Calculations on Nb substituting for Al at the Σ3 (111)[1-10] symmetric tilt grain boundary in RhAl with the CsCl structure (most stable site, solute coverage of 1 atom per 0.61 nm²) with r²SCAN yield a r_min(Nb–Rh) measured from the solute of 2.56 angstrom, a r_min(Nb–Al) measured from the solute of 2.90 angstrom and a Voronoi polyhedral volume of the Nb solute atom of 13.8 Å3.